the aqueous cleavage of the Ti-O bond of Ti(OH)3-OSi(OH)3 (a cluster model of a silicate of Ti) by H3PO4, 3 further explicit waters, etchant at 1 mol/L, a path on which the metal first binds the new group | PBE0-D3(BJ)/SMD//B3LYP-D4 (remark: this method missed its lab check; the change with temperature is unreliable; the metal has fewer neighbors than in many solids, so may react far more easily than its film; the metal may hold too few waters; ωB97M-V's barriers on metals are below measured ones; forms with a further bridge, which can be much lower, were left out) | log10 of the reaction rate per bond in 1/s from the Eyring equation at 80 °C with 1 M etchant: 6.3 | log10 of the reaction rate per bond in 1/s from the Eyring equation at 160 °C with 1 M etchant: 7.5
the aqueous cleavage of the Si-N bond of Si(CH3)3-NHSiH3 (a cluster model of SiCN) by HF, 3 further explicit waters, etchant at 1 mol/L, associative path | ωB97M-V/C-PCM//B3LYP-D4 (remark: this method missed its lab check; the change with temperature is unreliable; ωB97M-V's Si-N barriers are far below those from measured etch rates) | log10 of the reaction rate per bond in 1/s from the Eyring equation at 80 °C with 1 M etchant: 2.0
neutral Si–N hydrolysis of Si(NH2)(OH)2-NH2 (Si3N4 cluster model) in water, associative route in pure H₂O, 3 explicit waters in addition to the reactants | ωB97M-V/C-PCM//B3LYP-D4 (remark: this method missed its lab check; the change with temperature is unreliable; ωB97M-V's Si-N barriers are far below those from measured etch rates) | log10(k_Eyring/s⁻¹) per bond at 80 °C in pure water: 2.2 | log10(k_Eyring/s⁻¹) per bond at 160 °C in pure water: 2.5
the aqueous cleavage of the Ge-Si bond of Ge(SiH3)(OH)2-SiH3 (a cluster model of SiGe) by water (helped by H3PO4), 3 further explicit waters, etchant at 1 mol/L, direct path with no adduct | PBE0-D3(BJ)/SMD//B3LYP-D4 (remark: this method missed its lab check; the change with temperature is unreliable; a lower path may exist; ωB97M-V's barriers for Ge and SiGe are far above those from measured etch rates) | log10 of the reaction rate per bond in 1/s from the Eyring equation at 80 °C with 1 M etchant: -13.5 | log10 of the reaction rate per bond in 1/s from the Eyring equation at 160 °C with 1 M etchant: -10.7
the aqueous cleavage of the W-O bond of WO2(OH)-OWO2OH (a cluster model of WO3) by water (helped by NH3), 3 further explicit waters, etchant at 1 mol/L, hydrolysis | PBE0-D3(BJ)/SMD//B3LYP-D4 (remark: this method missed its lab check; the change with temperature is unreliable; the metal has fewer neighbors than in many solids, so may react far more easily than its film; the metal may hold too few waters; ωB97M-V's barriers on metals are below measured ones; forms with a further bridge, which can be much lower, were left out) | log10 of the reaction rate per bond in 1/s from the Eyring equation at 80 °C with 1 M etchant: 7.3
the aqueous cleavage of the Nb-O bond of NbO(OH)2-ONbO(OH)2 (a cluster model of Nb2O5) by OH⁻, 3 further explicit waters, etchant at 1 mol/L, hydrolysis | LC-ωPBE-D3(BJ)/SMD//B3LYP-D4 (remark: this method missed its lab check; the change with temperature is unreliable; the metal has fewer neighbors than in many solids, so may react far more easily than its film; the metal may hold too few waters; ωB97M-V's barriers on metals are below measured ones; forms with a further bridge, which can be much lower, were left out) | log10 of the reaction rate per bond in 1/s from the Eyring equation at 80 °C with 1 M etchant: 3.7
aqueous cleavage of the Al-O bond of [Al(OH)3-OSi(OH)3]⁻ (a cluster model of a silicate of Al) by water, hydrolysis pathway, in pure water, 3 extra water molecules treated explicitly | ωB97M-V/C-PCM//B3LYP-D4 (remark: this method missed its lab check; the change with temperature is unreliable; the metal has fewer neighbors than in many solids, so may react far more easily than its film; the metal may hold too few waters; ωB97M-V's barriers on metals are below measured ones; forms with a further bridge, which can be much lower, were left out) | log10(k_Eyring/s⁻¹) per bond at 80 °C in pure water: 1.8 | log10(k_Eyring/s⁻¹) per bond at 160 °C in pure water: 1.9
aqueous-phase Ge–O bond scission by F⁻ in the Ge(OH)3-OSiH3 model cluster for the oxide of SiGe, 3 added explicit waters, c(etchant) = 1 mol/L, along the associative path | DLPNO-CCSD(T)/CBS//B3LYP-D4 plus ωB97M-V/SMD solvation (remark: this method missed its lab check; the change with temperature is unreliable) | log10 of the reaction rate per bond in 1/s from the Eyring equation at 80 °C with 1 M etchant: 2.1